Simulation summary

ωB97M-V//ωB97X-D3(BJ) gives the reaction CHFI(g) → CFI(g) + H(g) (remark: not checked against measurements) a bond dissociation energy at 0 K of 3.33 eV. PBEsol on HSE06 geometries gives a vacancy of Hf in HfZrO4 in Pc (polar orthorhombic phase, Hf and Zr in alternate (001) planes, charge -3, spin 1/2, about C1 symmetry, nucleus: Zr with 7 O at 2.03 to 2.31 Å, 4.14 Å from the atom with the most spin) (remark: this charge is never the stable one) a ⁹¹Zr nuclear quadrupole coupling constant (NQCC) of 24.3 MHz and a spin density integrated over the atom's Voronoi cell of 0.009 electrons. PBE0-D3(BJ) predicts that gaseous [Mg(NEtMe)2]2 has a molecular dipole moment of 0.01 D, a HOMO level of -5.02 eV, a calculated HOMO-LUMO energy gap of 4.63 eV, a vibrational zero-point energy of 1154.4 kJ/mol, a standard entropy S° at 298 K of 731 J/(mol K) and a harmonic wavenumber of the strongest infrared band of 2921 cm⁻¹. r2SCAN+rVV10 with HSE06 band edges predicts that the Ru interstitial (Ru_{i}) in monoclinic As2Te3 (growth conditions chosen to minimise the dopant's formation energy, Ru chemical potential -1.46 eV referenced to the element) (remark: a lower state may be missing; the defect may not keep this charge in a larger cell; not checked against measurements) has a defect formation energy of the +3 charge state for EF at the valence band edge of 1.51 eV. rev-vdW-DF2 gives an ordered monolayer of the phosphonic acid C11H23O3P (R-PO(OH)2 → RPO3H* + H*, R = undec-10-enyl, H* on a surface anion) on clean α-Al2O3(0001) surface (molecular coverage 2.56 nm⁻², 1 per periodic cell) (remark: not checked against measurements; protons moved, so the layer isn't quite the equation's product; includes a rearrangement of the surface) an average reaction energy per adsorbate (uncoated surface and gas as reference, negative = favourable) of -5.01 eV and a SAM formation energy per area vs the unfunctionalized surface and gas-phase precursor (favorable when negative) of -12.8 eV/nm². r²SCAN gives wurtzite AlN with Mg on 16.7% of the cation sites and Si on 16.7% of the cation sites (stress-free, one quasi-random Al32Mg8Si8N48 cell, single domain) (remark: not checked against measurements) a piezoelectric tensor element e33 of 1.39 C m⁻², a piezoelectric tensor element e31 of -0.56 C m⁻², a piezoelectric tensor element e15 of -0.29 C m⁻² and a clamped-film piezoelectric coefficient e31,f of -0.97 C m⁻². r2SCAN+rVV10 + harmonic transition-state theory on rescaled r2SCAN geometries and vibrations predicts that migration of the F interstitial in Al3Nb in I4/mmm (along the fastest diffusion direction, in the (001) plane) (remark: not checked against measurements; a lower path may have been missed; the barrier differs much at the rougher settings that chose the path) has a log10 of the diffusion coefficient in m²/s at 100 °C of -12.4, a log10 of the diffusion coefficient in m²/s at 400 °C of -9.8, a log10 of the diffusion coefficient in m²/s at 800 °C of -8.6, an Arrhenius activation energy Ea of diffusion at 400 °C of 0.43 eV and a log10 of the diffusion pre-exponential factor D0 (m²/s) at 400 °C of -6.5. transition-state theory on optB88-vdW//r2SCAN+rVV10 predicts that NH3 adsorbed on a full inhibitor layer of acetic acid (bound by AcOH → C2H3O2* + ½ H2; 6.7 per nm²) on clean (111) surface of copper (1.48 nm² surface unit cell, gas-phase pressure of 10 Pa) (remark: r2SCAN+rVV10 missed its lab check on layers' densities and losses; includes a rearrangement of the surface) has a log10 of the equilibrium fractional coverage by the intact molecule at 250 °C, ignoring reactions of -10.3. transition-state theory on HSE06-D3(BJ)//r2SCAN+rVV10 with a CCSD(T) cluster correction predicts that the reaction Si2H6(g) → SiH3* + SiH3* (dissociative adsorption; SiH3 goes to the P atom and SiH3 to the Si atom) at the two atoms of one dimer (bare Si and bare P) on otherwise H-covered Si(001) with a (2×1) reconstruction (A = 2.36 nm² per surface cell) (remark: r2SCAN+rVV10 missed its lab check on barriers) has a log10 k (s⁻¹) for barrier crossing from the adsorbed state, 800 °C of 9.3 and a log10 k (s⁻¹) for barrier crossing from the adsorbed state, 1000 °C of 9.8. LAK + Boltzmann transport with a constant mean free path predicts that NbNiP in Pnma (r2SCAN structure, axes b < a < c) (remark: not checked against measurements) has a Δρ⊥/ρ0 (orbital, averaged over three axes, Bλ = 100 T·nm) of 6.9 %, a Δρ⊥/ρ0 (orbital, averaged over three axes, Bλ = 1000 T·nm) of 180 %, a longitudinal orbital MR ratio [ρ(B) − ρ(0)]/ρ(0) at Bℓ = 100 T nm, three-axis mean of 3.8 % and a longitudinal orbital MR ratio [ρ(B) − ρ(0)]/ρ(0) at Bℓ = 1000 T nm, three-axis mean of 41 %. PBE0-D3(BJ) on r2SCAN+rVV10 geometries gives the reaction Si-H + H2 → Si-H + H2 of one molecule with one Si-H bond in hydrogenated amorphous silicon nitride (a-SiN:H, 20 at.% H, Si44N62H26 supercell) (one site selected for low TS energy, d(Si–H) = 1.49 Å, attacked Si with 1 H and 3 N neighbors, leaving H with 1 Si) (remark: the same calculation in r2SCAN+rVV10 missed its lab check on reaction energies; the glass is a bond-switching model; an exchange, so it measures only a rearrangement of the glass) a reaction energy E_rxn (w.r.t. the isolated molecule and bare glass, by-product outgassed, negative if downhill) of 0.00 eV. LDA + Kubo-Greenwood on PBEsol geometries predicts that randomly distributed H interstitials in TiSi2 in Fddd (2.9 defects per 100 lattice sites, static lattice, directionally averaged) (remark: not checked against measurements; the extrapolation to zero broadening is over 20% unsure; may be somewhat high, as the method gives the perfect crystal a resistivity too) has a residual (zero-temperature) resistivity of 4.3 uOhm cm and a ratio of residual resistivity ρ0 to defect content of 1.5 μΩ cm per % of sites.